Simulation summary

CrSeBr (P-3m1) was studied in r2SCAN+rVV10, where its E_f equals -0.95 eV/atom.
The (100) face of Sc2CaO4 (Fd-3m) was studied in r²SCAN (remark: may be polar), where its surface energy σ equals 1.77 J m-2.
NbSc2LaS6 (C2/m) was studied in r2SCAN+rVV10, where its magnetic moment per atom equals 0.00 Bohr magnetons per atom.
RaNaP (Pnma) was studied in r²SCAN, where its volumetric mass density equals 5.14 g cm⁻³, its formation energy with respect to competing phases equals -59 meV atom⁻¹ and its cohesive energy per atom equals 2.85 eV/atom.
Ta3N4 (C2/c) was studied in r²SCAN, where its volume equals 10.3 Å³/atom.
Within r2SCAN+U, NiSr3O5 (C2/m) is found to have a volumetric mass density of 5.22 g cm⁻³, a formation energy with respect to competing phases of 18 meV atom⁻¹ and a density of states at the Fermi energy of 0.18 per eV per atom.
The (110) surface of Ga2TeSe2 (Cc) was studied in r2SCAN+rVV10 (remark: may be polar), where its surface energy σ equals 0.55 J m-2.
Ni9Ca5 (R3m) was studied in r²SCAN, where its volume equals 16.1 Å³/atom.
Within r2SCAN+D4, ScOBr (Pmmn) is found to have a G of 24 GPa and an elastic modulus of 58 GPa.
Hf8MnB18 (R-3m) (double counting: fixed, bands: r2scan, kelvin: 600) was studied in r2SCAN+DMFT at 600 K with a fixed double counting, where its magnetic-ion contribution to the states at the poorer edge of the DMFT gap (0 if there is no gap or a wide band sets it) equals 0.00 %.
Within r²SCAN, SnAg2SrO4 (P-1) is found to have a volume of 14.4 Å³/atom.
Within r²SCAN, CuGa3Cr8Se16 (P-4m2) is found to have an E_f of -0.78 eV/atom.
NiYBaO4 (P4/mmm) was studied in r2SCAN+U, where its volumetric mass density equals 5.55 g cm⁻³ and its formation energy with respect to competing phases equals 178 meV atom⁻¹.
ordered BiSbTe0.5Se2.5 (P-1) was studied in r2SCAN+rVV10, where its volume equals 30.4 Å³/atom.
CoMnB (Ima2) was studied in r²SCAN, where its max. atomic moment equals 2.80 Bohr magnetons, its volume magnetization μ0M equals 1.71 T, its Fermi-level spin polarization magnitude equals 29 % and its magnetic energy difference ΔE = E_other − EFM (lowest-energy other order) equals 108 meV per magnetic atom.
Within r²SCAN, AgTmKO2 (Pc) is found to have an E_f of -2.44 eV/atom.
Mn2Cr3 (I4/mmm) was studied in r2SCAN+rVV10 (remark: the magnetic order is undecided), where its magnetic moment per atom equals 0.72 Bohr magnetons per atom.
Within r2SCAN+U, MoFeF6 (C2/m) is found to have a volume of 15.8 Å³/atom.
ZnGeAsP (I212121) (light: sun, lifetime: 1, gap: HSE06, bands: semilocal) was studied in HSE06, with r2SCAN's spin-orbit correction, where its computed bandgap of the PV cell absorber equals 1.62 eV.
Within r²SCAN, K3Cu2F9 (R-3c) is found to have a volumetric mass density of 3.51 g cm⁻³, a formation energy with respect to competing phases of 18 meV atom⁻¹ and a cohesive energy per atom of 3.64 eV/atom.
(CH3Cl)2(Cl2) (P21/c) was studied in rev-vdW-DF2, where its volume equals 15.1 Å³/atom.
Within the RPA on the spins' coupling (on r2SCAN+U's orbitals), Fe2NiFr3O6 (P-3) is found to have an energy of antiparallel relative to parallel spins in the random phase approximation of -383 meV per magnetic atom.
Within r²SCAN, OsAgSr3O6 (R-3c) is found to have an E_f of -2.18 eV/atom.
Within r2SCAN+rVV10, Sn2Ga2O5 (Cmmm) is found to have an E_f of -1.58 eV/atom.